Calculated properties

When TiNi<sub>2</sub>Si<sub>3</sub> [I4/mmm, no. 139] is calculated with PET-OMat-S (machine-learned potential) (remark: without LO-TO splitting), the highest zone-center phonon is 480 cm-1. When CsPbSb [P6<sub>3</sub>mc, no. 186] is calculated with optPBE-vdW (remark: without LO-TO splitting), the highest zone-center phonon is 134 cm-1.